DFT (PBEsol) gives the (10-10) surface of Ba2Ag (space group P-3m1) (12.3 Å film) (remark: doubtful) an average DOS within approximately ±0.2 eV of the Fermi level of 1.015 states/eV per atom.
hybrid DFT (HSE06) gives the (0001) surface of ScAl2Si2 (space group P-3m1) (6.2 Å film) an average DOS within approximately ±0.2 eV of the Fermi level of 0.433 states/eV per atom.
TM predicts that the (100) surface of LaPtGe3 (space group I4mm) (9.0 Å film) (remark: doubtful) has an average DOS within approximately ±0.2 eV of the Fermi level of 0.293 states/eV per atom.
r2SCAN+D3(BJ)-ATM gives In4AsSb3(010) surface (space group C2/m) (8.3 Å thick) an average DOS within approximately ±0.2 eV of the Fermi level of 0.500 states/eV per atom.
DFT (LDA) predicts that Ti3Zn2Ga(110) surface (space group P4/mmm) (7.9 Å thick) has an average DOS within approximately ±0.2 eV of the Fermi level of 1.239 states/eV per atom.
DFT (LDA) predicts that HfZr2CN2 (space group I4/mmm) has an average DOS within approximately ±0.2 eV of the Fermi level of 0.268 states/eV per atom.
hybrid DFT (HSE06) predicts that Co3PdNi(11-20) surface (space group R3m) (7.6 Å thick) (remark: doubtful: the run may have ended in a false, metastable or unconverged electronic or spin state) has an average DOS within approximately ±0.2 eV of the Fermi level of 0.159 states/eV per atom, a spin polarization ratio near the Fermi energy of 36.39 % and a largest atomic spin magnetic moment of 2.244 μB.
r2SCAN+SOC predicts that Sc2Pt3Sn(10-10) surface (space group P-3m1) (8.0 Å thick) has an average DOS within approximately ±0.2 eV of the Fermi level of 0.514 states/eV per atom.
MS-PBEl predicts that InGeTe2(11-20) surface (space group R-3m) (8.5 Å thick) has an average DOS within approximately ±0.2 eV of the Fermi level of 0.235 states/eV per atom.
hybrid DFT (HSE06) gives RuRh2Pd(11-20) surface (space group R-3m) (6.7 Å thick) (remark: doubtful) an average DOS within approximately ±0.2 eV of the Fermi level of 0.743 states/eV per atom.
mBEEF predicts that HfTa2NbN4 (space group P3m1) has an average DOS within approximately ±0.2 eV of the Fermi level of 0.190 states/eV per atom.
r2SCAN+SOC gives TaRh2(001) surface (space group Pnma) (4.1 Å thick) an average DOS within approximately ±0.2 eV of the Fermi level of 0.642 states/eV per atom.
DFT (PBEsol) predicts that MnRuCoSn (space group F-43m) has an average DOS within approximately ±0.2 eV of the Fermi level of 0.754 states/eV per atom, a mean magnitude of the group velocity on the Fermi surface of 1.716 10⁵ m/s, a spin polarization ratio near the Fermi energy of 81.73 %, a Hill-averaged shear modulus G_H of 80.44 GPa, an E_Hill of 213.3 GPa and an elastic tensor component C11 of 271.0 GPa.
DFT (r2SCAN) predicts that MgZrCo2 (space group Fm-3m) has an average DOS within approximately ±0.2 eV of the Fermi level of 0.293 states/eV per atom and a mean magnitude of the group velocity on the Fermi surface of 3.312 10⁵ m/s.
v2-sregTM predicts that Sn2AsTe (space group R-3m) has an average DOS within approximately ±0.2 eV of the Fermi level of 0.571 states/eV per atom and a mean magnitude of the group velocity on the Fermi surface of 6.824 10⁵ m/s.
rMS-RPBEl predicts that WSi2C3 (space group I-4m2) has an average DOS within approximately ±0.2 eV of the Fermi level of 0.539 states/eV per atom.